cubic purple plague in Fm$\bar{3}$m, isolated [110] nanowire with a diameter of 0.57 nm, made, 6 atoms per unit cell, composition Al$_4$Au$_2$ by RPBE on rescaled r2SCAN geometries (remark: not checked against measurements; partly reconstructed from the ideal cut; run without spin, though it may be magnetic) => energy per atom relative to the bulk crystal at 0 K 0.882 eV/atom, effective surface energy γ$_{eff}$ at 0 K (excess energy per nominal area) 1.08 J/m^2